Calculated properties

formula	space group	method	remark	magnetic moment [Bohr magnetons per atom]
Hf6 N1 Zn6	Fd-3m, no. 227	DFT-r2SCAN	the magnetic order is undecided	0.10
Ge1 S32 Ti15	R-3m, no. 166	r²SCANh	-	0.00
As4 Fe4 Na1 Sr1	Cmmm, no. 65	DFT-r2SCAN	-	0.00
Br2 Se1 Sr2	P-3m1, no. 164	r²SCAN+rVV10	-	0.00
La4 Pd3 Sn1	Pmm2, no. 25	BEEF-vdW	-	0.00
MgAl2O4	P21/c	DFT-r2SCAN	-	0.00
Ge1 S3 Y4	I4/mmm, no. 139	r²SCAN+rVV10	-	0.00
C1 Re2 Si2 Th2	C2/m, no. 12	DFT-r2SCAN	-	0.00
In2 Ir1 O6	P321, no. 150	DFT-r2SCAN	-	0.00
Ac2 I2 Sn1	R-3m, no. 166	DFT-r2SCAN	-	0.00
Hg1 Mg2 Se3	Cc, no. 9	HSEsol	-	0.00
C15 Co16 O48 Si1	R32, no. 155	r²SCAN+U	-	0.00
La2 Si1	I4/mmm, no. 139	DFT-r2SCAN	-	0.00
Sb3 Ti5	P63/mcm, no. 193	r²SCAN+rVV10	-	0.21
Al5 Li1 O8	P4332, no. 212	DFT-HSE06	-	0.00
Mg2ZnSe2S	P21	r²SCAN+rVV10	-	0.00
Mg1 O6 Pb2 Te1	Fm-3m, no. 225	r²SCAN+rVV10	-	0.00
Ca5 Zn3	I4/mcm, no. 140	DFT-r2SCAN	-	0.05
Br3 Cd2 Te1	P21/c, no. 14	r²SCAN+D4	-	0.00
Li2 O7 P2 Pd1	Imma, no. 74	r²SCAN+rVV10	-	0.00
Tb2SiO5	P21/c	DFT-r2SCAN	4f moments left out	0.00
Au1 I3	P21/c, no. 14	r²SCAN+rVV10	-	0.00
YbAu2In4	P21/m	r²SCAN+rVV10	-	0.00
Ti1 V4 W1	C2/m, no. 12	DFT-r2SCAN	-	0.00